Calculated properties

InSb:Si (F-43m, N_Si = 9.0×10²⁰ cm⁻³, 6.25% of Sb sites) (periodically arranged neutral impurities, cell dimensions from r2SCAN+rVV10 for the undoped crystal, no spin-orbit interaction) was studied in DFT-r2SCAN (remark: the same calculation in HSE06 missed its lab check), where its calculated change in the band gap on doping (between the host-like band edges) equals 0.003 eV. ZnTe:Al (F-43m, N_Al = 5.6×10²⁰ cm⁻³, 3.12% of Zn sites) (periodically arranged neutral impurities, cell dimensions from r2SCAN+rVV10 for the undoped crystal, no spin-orbit interaction) was studied in LAK on r2SCAN geometries (remark: the same calculation in HSE06 missed its lab check), where its calculated change in the band gap on doping (between the host-like band edges) equals -0.034 eV. P63mc InN containing 2.0×10²¹ cm⁻³ of S_N substitutional defects (6.25% of N sites) (non-SOC calculation, ordered array of neutral impurities, host at its undoped r2SCAN lattice constants) was studied in TASK on r2SCAN geometries (remark: the same calculation in HSE06 missed its lab check), where its calculated change in the band gap on doping (between the host-like band edges) equals -0.009 eV. cubic BN (F-43m) doped with C on 1.56% of the N sites (1.3×10²¹ cm⁻³) (ordered doping, neutral 3m-symmetry centers, lattice parameters constrained to undoped r2SCAN values, excluding spin-orbit coupling) was studied in LAK on r2SCAN geometries (remark: not checked against measurements; another form is close in energy, and other methods may prefer it; other states lie between the host-like edges), where its calculated change in the band gap on doping (between the host-like band edges) equals -0.058 eV. Within DFT-r2SCAN, AlP:Te (F-43m, N_Te = 3.8×10²⁰ cm⁻³, 1.56% of P sites) (non-SOC calculation, ordered array of neutral impurities, host at its undoped r2SCAN lattice constants) (remark: the same calculation in HSE06 missed its lab check) is found to have a calculated change in the band gap on doping (between the host-like band edges) of -0.015 eV. InSb:C (F-43m, N_C = 9.0×10²⁰ cm⁻³, 6.25% of Sb sites) (periodically arranged neutral impurities, cell dimensions from r2SCAN+rVV10 for the undoped crystal, no spin-orbit interaction) was studied in HSE06 on r2SCAN geometries (remark: this method missed its lab check; the doped cell's gap is inverted), where its calculated change in the band gap on doping (between the host-like band edges) equals -0.370 eV. InAlP2 (space group P-4m2) in which Si replaces 6.25% of the In atoms (6.8×10²⁰ cm⁻³) (ordered alloy, periodic dopants in charge state q = 0, undoped lattice parameters from r2SCAN, w/o SOC) was studied in TASK on r2SCAN geometries (remark: the same calculation in HSE06 missed its lab check; the band edge that is followed isn't the host's outermost in this method), where its calculated change in the band gap on doping (between the host-like band edges) equals -0.071 eV. ZnSe:Br (F-43m, N_Br = 6.9×10²⁰ cm⁻³, 3.12% of Se sites) (non-SOC calculation, ordered array of neutral impurities, host at its undoped r2SCAN lattice constants) was studied in LAK on r2SCAN geometries (remark: the same calculation in HSE06 missed its lab check), where its calculated change in the band gap on doping (between the host-like band edges) equals -0.008 eV. Si_Ga-substituted α-Ga2O3 (R-3c) at an Si fraction of 1.56% on the Ga site, 6.5×10²⁰ cm⁻³ (non-SOC calculation, ordered array of neutral impurities, host at its undoped r2SCAN lattice constants) was studied in TASK on r2SCAN geometries (remark: the same calculation in HSE06 missed its lab check), where its calculated change in the band gap on doping (between the host-like band edges) equals -0.038 eV. In2O3:Sc (Ia-3, [Sc] = 4.8×10²⁰ cm⁻³, 1.56% of In sites) (neutral dopant in a periodic supercell, site coordinated by 6 O, undoped r2SCAN lattice parameters, site symmetry 2, without SOC) was studied in TASK on r2SCAN geometries (remark: the same calculation in HSE06 missed its lab check; another form is close in energy, and other methods may prefer it), where its calculated change in the band gap on doping (between the host-like band edges) equals 0.047 eV. C2/m β-Ga2O3 with 1.11% S substitution on the O sublattice (6.3×10²⁰ dopants/cm³) (supercell with periodic neutral dopants, site neighbouring 3 Ga with 1 at tetrahedral sites, lattice constants from r2SCAN for the undoped host, no spin-orbit) was studied in LAK on r2SCAN geometries (remark: the same calculation in HSE06 missed its lab check; other states lie between the host-like edges), where its calculated change in the band gap on doping (between the host-like band edges) equals 0.109 eV. Within DFT-r2SCAN, the 4H polytype of SiC (P6₃mc) in which oxygen occupies 1.56% of the carbon sites (7.6×10²⁰ dopants per cm³) (periodic supercell, dopant charge state q = 0, k site next to 4 Si, undoped r2SCAN cell parameters, site point group Cs, SOC not included) (remark: not checked against measurements; another form is close in energy, and other methods may prefer it; other states lie between the host-like edges) is found to have a calculated change in the band gap on doping (between the host-like band edges) of 0.062 eV. Within r2SCAN on r2SCAN+rVV10 geometries, γ-InSe (R3m) doped with Si on 3.12% of the In sites (5.3×10²⁰ cm⁻³) (no SOC, bulk layered, periodic neutral dopants at the undoped r2SCAN+rVV10 lattice constants, 3m site beside 3 Se and 1 In, upper half of the layer in z) (remark: the same calculation in HSE06 missed its lab check; another form is close in energy, and other methods may prefer it) is found to have a calculated change in the band gap on doping (between the host-like band edges) of -0.046 eV. Within DFT-r2SCAN, CdTe:I (F-43m, N_I = 2.3×10²⁰ cm⁻³, 1.56% of Te sites) (periodically arranged neutral impurities, cell dimensions from r2SCAN+rVV10 for the undoped crystal, no spin-orbit interaction) (remark: the same calculation in HSE06 missed its lab check) is found to have a calculated change in the band gap on doping (between the host-like band edges) of -0.007 eV. Nb_Ge-doped rutile-type GeO2 (P42/mnm) at 6.25% Ge-site occupancy (2.2×10^21 cm^-3) (non-SOC calculation, ordered array of neutral impurities, host at its undoped r2SCAN lattice constants) was studied in TASK on r2SCAN geometries (remark: not checked against measurements; other states lie between the host-like edges), where its calculated change in the band gap on doping (between the host-like band edges) equals 0.333 eV. GaAlAs2 (P-4m2) with S on 1.56% of the As sites (3.4×10²⁰ cm⁻³) (ordered alloy, periodic array of neutral dopants, at the undoped r2SCAN lattice, no spin-orbit coupling) was studied in LAK on r2SCAN geometries (remark: the same calculation in HSE06 missed its lab check), where its calculated change in the band gap on doping (between the host-like band edges) equals -0.024 eV. Within HSE06 on r2SCAN geometries, GaSb (space group F-43m) doped with Si to 1.1×10²¹ cm⁻³ (6.25% substitution of Ga) (periodically arranged neutral impurities, cell dimensions from r2SCAN+rVV10 for the undoped crystal, no spin-orbit interaction) (remark: this method missed its lab check) is found to have a calculated change in the band gap on doping (between the host-like band edges) of -0.128 eV. InAs:Ca (F-43m, N_Ca = 5.6×10²⁰ cm⁻³, 3.12% of In sites) (periodically arranged neutral impurities, cell dimensions from r2SCAN+rVV10 for the undoped crystal, no spin-orbit interaction) was studied in LAK on r2SCAN geometries (remark: the same calculation in HSE06 missed its lab check), where its calculated change in the band gap on doping (between the host-like band edges) equals 0.086 eV. Within TASK on r2SCAN geometries, P63mc ZnO containing 2.6×10²¹ cm⁻³ of As_Zn substitutional defects (6.25% of Zn sites) (dopants neutral and periodically arranged, cell fixed at undoped r2SCAN, Wyckoff site symmetry m, no SOC) (remark: the same calculation in HSE06 missed its lab check) is found to have a calculated change in the band gap on doping (between the host-like band edges) of 0.361 eV. heavily Sn-doped diamond (Fd-3m, doping concentration 2.8 × 10²¹ cm⁻³, 1.56% of C lattice sites) (non-SOC calculation, ordered array of neutral impurities, host at its undoped r2SCAN lattice constants) was studied in DFT-r2SCAN (remark: the same calculation in HSE06 missed its lab check; other states lie between the host-like edges), where its calculated change in the band gap on doping (between the host-like band edges) equals -0.568 eV. HfS2 (P-3m1) with Re replacing 11.1% of the Hf atoms, i.e. 1.7×10²¹ Re atoms per cm³ (layered bulk, neutral dopants in a periodic supercell, undoped r2SCAN+rVV10 lattice parameters, without SOC) was studied in HSE06 on r2SCAN+rVV10 geometries (remark: not checked against measurements; other states lie between the host-like edges), where its calculated change in the band gap on doping (between the host-like band edges) equals 0.001 eV and its calculated gap between the doped cell's filled and empty bands (at the sampled k-points) equals 1.623 eV. InAs (space group F-43m) doped with Sn to 1.1×10²¹ cm⁻³ (6.25% substitution of As) (periodically arranged neutral impurities, cell dimensions from r2SCAN+rVV10 for the undoped crystal, no spin-orbit interaction) was studied in LAK on r2SCAN geometries (remark: the same calculation in HSE06 missed its lab check), where its calculated change in the band gap on doping (between the host-like band edges) equals -0.143 eV. Within TASK on r2SCAN geometries, BAs (F-43m) with Se on 3.12% of the As sites (1.1×10²¹ cm⁻³) (periodic array of neutral dopants, at the undoped r2SCAN lattice, no spin-orbit coupling) (remark: the same calculation in HSE06 missed its lab check) is found to have a calculated change in the band gap on doping (between the host-like band edges) of -0.026 eV. Within LAK on r2SCAN+rVV10 geometries, 2H-WS2 (P63/mmc) with Cl on 1% of the S sites (3.7×10²⁰ cm⁻³) (bulk layered crystal, periodic array of neutral dopants, at the undoped r2SCAN+rVV10 lattice, site symmetry m, no spin-orbit coupling) (remark: not checked against measurements; another form is close in energy, and other methods may prefer it; other states lie between the host-like edges) is found to have a calculated change in the band gap on doping (between the host-like band edges) of -0.019 eV. Within r2SCAN on r2SCAN+rVV10 geometries, 2H-MoS2 (P63/mmc) with Os on 4.17% of the Mo sites (7.7×10²⁰ cm⁻³) (bulk layered crystal, periodic array of neutral dopants, at the undoped r2SCAN+rVV10 lattice, site symmetry mm2, no spin-orbit coupling) (remark: not checked against measurements; other states lie between the host-like edges) is found to have a calculated change in the band gap on doping (between the host-like band edges) of 0.054 eV. Within LAK on r2SCAN geometries, BAs (F-43m) with Zn on 3.12% of the B sites (1.1×10²¹ cm⁻³) (periodic array of neutral dopants, at the undoped r2SCAN lattice, no spin-orbit coupling) (remark: the same calculation in HSE06 missed its lab check) is found to have a calculated change in the band gap on doping (between the host-like band edges) of -0.198 eV. vanadium-doped β-Ga2O3 (C2/m) at a doping level of 6.3×10²⁰ cm⁻³ (1.67% of the gallium sites) (r2SCAN cell dimensions of the dopant-free crystal, periodic neutral dopants on 6-coordinate sites with O ligands, spin-orbit effects excluded) was studied in TASK on r2SCAN geometries (remark: not checked against measurements; other states lie between the host-like edges), where its calculated change in the band gap on doping (between the host-like band edges) equals 0.051 eV. Within DFT-r2SCAN, AlSb (space group F-43m) doped with C to 1.1×10²¹ cm⁻³ (6.25% substitution of Sb) (periodically arranged neutral impurities, cell dimensions from r2SCAN+rVV10 for the undoped crystal, no spin-orbit interaction) (remark: the same calculation in HSE06 missed its lab check) is found to have a calculated change in the band gap on doping (between the host-like band edges) of -0.118 eV. Zr_Ga-substituted α-Ga2O3 (R-3c) at an Zr fraction of 1.56% on the Ga site, 6.5×10²⁰ cm⁻³ (non-SOC calculation, ordered array of neutral impurities, host at its undoped r2SCAN lattice constants) was studied in LAK on r2SCAN geometries (remark: the same calculation in HSE06 missed its lab check), where its calculated change in the band gap on doping (between the host-like band edges) equals 0.060 eV. Within LAK on r2SCAN geometries, heavily Cd-doped ZnO (P6₃mc) at a doping level of 5.9×10²⁰ cm⁻³ (1.39% of Zn replaced) (non-SOC calculation, ordered array of neutral impurities, host at its undoped r2SCAN lattice constants) (remark: the same calculation in HSE06 missed its lab check) is found to have a calculated change in the band gap on doping (between the host-like band edges) of -0.023 eV. SiGe (F-43m) with V on 1.56% of the Ge sites (3.7×10²⁰ cm⁻³) (ordered alloy, periodic array of neutral dopants, at the undoped r2SCAN lattice, no spin-orbit coupling) was studied in TASK on r2SCAN geometries (remark: the same calculation in HSE06 missed its lab check), where its calculated change in the band gap on doping (between the host-like band edges) equals 0.056 eV. WSe2 (2H polytype, P63/mmc) containing 3.2×10²⁰ Br atoms per cm³ on 1% of its Se lattice sites (layered bulk, neutral dopants in a periodic supercell, undoped r2SCAN+rVV10 lattice parameters, without SOC) was studied in LAK on r2SCAN+rVV10 geometries (remark: the same calculation in HSE06 missed its lab check), where its calculated change in the band gap on doping (between the host-like band edges) equals -0.036 eV.